Computed values

According to ωB97M-V//PBE0-D3(BJ), the gas-phase reaction GaI3 + HF → GaFI2 + HI has a heat of reaction at 298 K (ΔH, negative if exothermic) of 42.5 kJ mol⁻¹, a Gibbs free energy change of the reaction at 298 K and 1 bar of 37 kJ mol⁻¹, a Gibbs free energy change of the reaction at 500 K and 1 bar of 33 kJ mol⁻¹ and a Gibbs free energy change of the reaction at 700 K and 1 bar of 28 kJ mol⁻¹.

According to ωB97M-V//ωB97X-D3(BJ), the gas-phase reaction NH3 + cyclo[OSiH2OSiH2] → NH2SiH2OSiH2OH (second reactant: a molecular model of a siloxane ring of two Si; surface modeled: silica) (remark: not checked against measurements) has a heat of reaction ΔH at 298 K of -83.0 kJ mol⁻¹, a reaction free energy ΔG at 100 °C and 1 bar of -42.3 kJ mol⁻¹, a reaction free energy ΔG at 200 °C and 1 bar of -30.8 kJ mol⁻¹, a reaction free energy ΔG at 300 °C and 1 bar of -19.5 kJ mol⁻¹ and a reaction free energy ΔG at 400 °C and 1 bar of -8.3 kJ mol⁻¹.

At the r2SCAN-D4//PBE0-D3(BJ) level, the gas-phase reaction SiH3CH3 → CH4 + SiH2 (remark: not checked against measurements) shows a ΔH_rxn at 298 K of 239.8 kJ mol⁻¹.

According to PBE0-D3(BJ), the gas-phase reaction Si(NHtBu)(OMe)3 → Si(NH2)(OMe)3 + Me2C=CH2 (remark: not checked against measurements) has a heat of reaction at 298 K (ΔH, negative if exothermic) of 71.5 kJ mol⁻¹ and a ΔS(298 K, 1 bar) for the reaction of 195 J/(mol K).

According to PBE0-D3(BJ)//ωB97X-D3(BJ), IrCl(CO)3 + H2O → IrH(OH)Cl(CO)3 (gas phase, oxidative addition) (remark: the same calculation in ωB97M-V missed its lab check on transition metals' reaction enthalpies) has a heat of reaction ΔH at 298 K of 58.9 kJ mol⁻¹.

At the PW6B95-D3(BJ)//ωB97X-D3(BJ) level, PtCl2(CO) + Si2H6 → Pt(SiH3)2Cl2(CO) (gas phase, oxidative addition) (remark: the same calculation in ωB97M-V missed its lab check on transition metals' reaction enthalpies; a species has a lower, rearranged form) shows a heat of reaction ΔH at 298 K of -167.7 kJ mol⁻¹.

According to ωB97M(2)//PBE0-D3(BJ), the gas-phase reaction InCl2(NMe2) → InHCl2 + MeN=CH2 (remark: not checked against measurements) has a heat of reaction at 298 K (ΔH, negative if exothermic) of 97.4 kJ mol⁻¹.

At the r2SCAN-D4//PBE0-D3(BJ) level, the gas-phase reaction La(NMe2)3 → LaH(NMe2)2 + MeN=CH2 (remark: not checked against measurements) shows a heat of reaction at 298 K (ΔH, negative if exothermic) of 193.9 kJ mol⁻¹.

According to CCSD(T)//ωB97X-D3(BJ), SiH2I2 + CH3OH → SiHI2OCH3 + H2 (gas-phase protonolysis) has a heat of reaction ΔH at 298 K of -102.5 kJ mol⁻¹.

At the r2SCAN-D4//ωB97X-D3(BJ) level, the gas-phase insertion Pt(CH3)2(cod) + SiCl2 → Pt(SiCl2CH3)(CH3)(cod) (cod: 1,5-cyclooctadiene) (remark: the same calculation in ωB97M-V missed its lab check on transition metals' reaction enthalpies) shows a heat of reaction ΔH at 298 K of -278.9 kJ mol⁻¹.

At the ωB97M-V//PBE0-D3(BJ) level, the gas-phase reaction TiCpH(NMe2)2 → TiCp(NMe2) + HNMe2 (remark: not checked against measurements; unsure, as CCSD(T) disagrees) shows a heat of reaction at 298 K (ΔH, negative if exothermic) of 173.9 kJ mol⁻¹, a Gibbs free energy change of the reaction at 298 K and 1 bar of 114 kJ mol⁻¹, a Gibbs free energy change of the reaction at 500 K and 1 bar of 74 kJ mol⁻¹ and a Gibbs free energy change of the reaction at 700 K and 1 bar of 35 kJ mol⁻¹.

According to PBE0-D3(BJ)//ωB97X-D3(BJ), the gas-phase reaction MoO2Br2 + Si(OH)3(Si(OH)3) → Mo(OSi(OH)3)2Br2 (second reactant: a molecular model of an oxygen vacancy, which is an Si-Si bond; surface modeled: silica) (remark: not checked against measurements; the new group bends back onto the metal, which a surface may not allow) has a heat of reaction ΔH at 298 K of -294.8 kJ mol⁻¹.

According to PW6B95-D3(BJ)//ωB97X-D3(BJ) (ωB97X-V for some structures), the gas-phase oxidative addition Ru(PhEt) + SiH2Cl2 → RuH(SiHCl2)(PhEt) (PhEt: ethylbenzene) (remark: the same calculation in ωB97M-V missed its lab check on transition metals' reaction enthalpies) has a heat of reaction ΔH at 298 K of -252.6 kJ mol⁻¹.

According to r2SCAN-D4//ωB97X-D3(BJ), the gas-phase protolysis NbF5 + N2H4 → Nb(NH2NH)F4 + HF (remark: the same calculation in ωB97M-V missed its lab check on transition metals' reaction enthalpies) has a heat of reaction ΔH at 298 K of 20.3 kJ mol⁻¹.

At the r2SCAN-D4//PBE0-D3(BJ) level, the gas-phase reaction TiCl3(NMe2) → TiHCl3 + MeN=CH2 (remark: not checked against measurements) shows a heat of reaction at 298 K (ΔH, negative if exothermic) of 248.0 kJ mol⁻¹.

According to ωB97M-V//PBE0-D3(BJ), the gas-phase reaction InH2Me → InH + CH4 (remark: not checked against measurements) has a heat of reaction at 298 K (ΔH, negative if exothermic) of -18.8 kJ mol⁻¹, a Gibbs free energy change of the reaction at 298 K and 1 bar of -50 kJ mol⁻¹, a Gibbs free energy change of the reaction at 500 K and 1 bar of -71 kJ mol⁻¹ and a Gibbs free energy change of the reaction at 700 K and 1 bar of -91 kJ mol⁻¹.

According to PBE0-D3(BJ), the gas-phase reaction AlH2(dmap) → AlH2 + dmap (dmap: 1-dimethylamino-2-propoxide) (remark: not checked against measurements) has a ΔH_rxn at 298 K of 544.6 kJ mol⁻¹ and a reaction entropy change, ΔSr, at 298 K and 1 bar of 195 J/(mol K).

At the PBE0-D3(BJ) level, the gas-phase reaction CH3CH2CH2CH3 → 2 C2H5 shows a ΔH_rxn at 298 K of 353.1 kJ mol⁻¹ and a reaction entropy change, ΔSr, at 298 K and 1 bar of 211 J/(mol K).

At the RPBE//PBE0-D3(BJ) level, the gas-phase reaction WOBr4 → WBr4 + O (remark: not checked against measurements) shows a ΔH_rxn at 298 K of 592.4 kJ mol⁻¹.

At the ωB97M-V//ωB97X-D3(BJ) level, the gas-phase protolysis Al(N(CH3)2)3 + HCOOH → Al(N(CH3)2)2(HCOO) + HN(CH3)2 shows a heat of reaction ΔH at 298 K of -108.1 kJ mol⁻¹, a reaction free energy ΔG at 100 °C and 1 bar of -110.6 kJ mol⁻¹, a reaction free energy ΔG at 200 °C and 1 bar of -111.3 kJ mol⁻¹, a reaction free energy ΔG at 300 °C and 1 bar of -112.0 kJ mol⁻¹ and a reaction free energy ΔG at 400 °C and 1 bar of -112.6 kJ mol⁻¹.

At the ωB97M-V//ωB97X-D3(BJ) level, the gas-phase reaction RuCp2 + C6H5OH → Ru(OC6H5)Cp + CpH (second reactant: a molecular model of a phenolic hydroxyl; surface modeled: an oxidised carbon mask, or a resist) (remark: not checked against measurements; the new group bends back onto the metal, which a surface may not allow) shows a heat of reaction ΔH at 298 K of 230.8 kJ mol⁻¹, a reaction free energy ΔG at 100 °C and 1 bar of 219.2 kJ mol⁻¹, a reaction free energy ΔG at 200 °C and 1 bar of 216.7 kJ mol⁻¹, a reaction free energy ΔG at 300 °C and 1 bar of 214.3 kJ mol⁻¹ and a reaction free energy ΔG at 400 °C and 1 bar of 212.0 kJ mol⁻¹.

At the r2SCAN+rVV10//PBE0-D3(BJ) level, the gas-phase reaction Al(C2H5)2I → Al(C2H5)I + C2H5 (remark: not checked against measurements) shows a ΔH_rxn at 298 K of 285.8 kJ mol⁻¹.

According to ωB97M-V//ωB97X-D3(BJ), the gas-phase reaction H2O + Si(NH2)4 → NH3 + Si(OH)(NH2)3 (second reactant: a molecular model of an amino group; surface modeled: silicon nitride) (remark: not checked against measurements) has a heat of reaction ΔH at 298 K of -44.4 kJ mol⁻¹, a reaction free energy ΔG at 100 °C and 1 bar of -52.2 kJ mol⁻¹, a reaction free energy ΔG at 200 °C and 1 bar of -54.2 kJ mol⁻¹, a reaction free energy ΔG at 300 °C and 1 bar of -56.1 kJ mol⁻¹ and a reaction free energy ΔG at 400 °C and 1 bar of -57.9 kJ mol⁻¹.

According to ωB97M-V//PBE0-D3(BJ), the gas-phase reaction AlH2(OiPr) → AlH + iPrOH (remark: not checked against measurements) has a heat of reaction at 298 K (ΔH, negative if exothermic) of 248.6 kJ mol⁻¹, a Gibbs free energy change of the reaction at 298 K and 1 bar of 207 kJ mol⁻¹, a Gibbs free energy change of the reaction at 500 K and 1 bar of 177 kJ mol⁻¹ and a Gibbs free energy change of the reaction at 700 K and 1 bar of 148 kJ mol⁻¹.

According to ωB97M-V//ωB97X-D3(BJ), the gas-phase oxidative addition Ir(acac)(CO) + SiH4 → IrH(SiH3)(acac)(CO) (acac: acetylacetonate) (remark: this method missed its lab check on transition metals' reaction enthalpies) has a heat of reaction ΔH at 298 K of -245.0 kJ mol⁻¹, a reaction free energy ΔG at 100 °C and 1 bar of -192.6 kJ mol⁻¹, a reaction free energy ΔG at 200 °C and 1 bar of -178.0 kJ mol⁻¹, a reaction free energy ΔG at 300 °C and 1 bar of -163.6 kJ mol⁻¹ and a reaction free energy ΔG at 400 °C and 1 bar of -149.3 kJ mol⁻¹.

At the r2SCAN-D4//ωB97X-D3(BJ) level, the gas-phase ligand exchange Ir(acac)(cod) + SiH2Cl2 → Ir(cod)Cl + SiH2ClOC(CH3)(CHC(CH3)(O)) (acac: acetylacetonate, cod: 1,5-cyclooctadiene) (remark: not checked against measurements) shows a heat of reaction ΔH at 298 K of 84.7 kJ mol⁻¹.

At the PBE0-D3(BJ)//ωB97X-D3(BJ) level, the gas-phase reaction Ti(N(CH3)2)4 + cyclo[NHSiH2NHSiH2] → Ti(cyclo[NSiH2NHSiH2])(N(CH3)2)3 + HN(CH3)2 (second reactant: a molecular model of a silazane ring of two Si; surface modeled: silicon nitride) (remark: not checked against measurements; a structure keeps a stray imaginary mode) shows a heat of reaction ΔH at 298 K of -28.3 kJ mol⁻¹.

At the PBE0-D3(BJ) level, the gas-phase reaction CHCCHCCCHCHO → CHCCHCCCH + HCO (remark: not checked against measurements) shows a ΔH_rxn at 298 K of 339.2 kJ mol⁻¹ and a reaction entropy change, ΔSr, at 298 K and 1 bar of 192 J/(mol K).

At the PBE0-D3(BJ)//ωB97X-D3(BJ) level, Mo(CO)5 + Si2H6 → Mo(SiH3)2(CO)5 (gas phase, oxidative addition) (remark: the same calculation in ωB97M-V missed its lab check on transition metals' reaction enthalpies; the bond is only partly broken in the product) shows a heat of reaction ΔH at 298 K of -66.1 kJ mol⁻¹.

According to ωB97M-V//PBE0-D3(BJ), the gas-phase reaction CH3CH(CH3)NCCHNC(CH3)CH3 → CH3C(CH3)NCH + CH3CH(CH3)NC (remark: not checked against measurements) has a ΔH_rxn at 298 K of 177.9 kJ mol⁻¹.

According to ωB97M-V//ωB97X-D3(BJ), the gas-phase reaction MoF6 + Si(NH2)4 → Mo(NHSi(NH2)3)F5 + HF (second reactant: a molecular model of an amino group; surface modeled: silicon nitride) (remark: not checked against measurements) has a heat of reaction ΔH at 298 K of 8.3 kJ mol⁻¹, a reaction free energy ΔG at 100 °C and 1 bar of 7.3 kJ mol⁻¹, a reaction free energy ΔG at 200 °C and 1 bar of 7.8 kJ mol⁻¹, a reaction free energy ΔG at 300 °C and 1 bar of 8.3 kJ mol⁻¹ and a reaction free energy ΔG at 400 °C and 1 bar of 8.8 kJ mol⁻¹.

At the PBE0-D3(BJ)//ωB97X-D3(BJ) level, the vapor-phase conversion of PtCl2(CO)2 to Pt((CH3)3CNH)Cl(CO)2 by protonolysis with (CH3)3CNH2 (byproduct HCl) (remark: the same calculation in ωB97M-V missed its lab check on transition metals' reaction enthalpies) shows a heat of reaction ΔH at 298 K of 75.3 kJ mol⁻¹.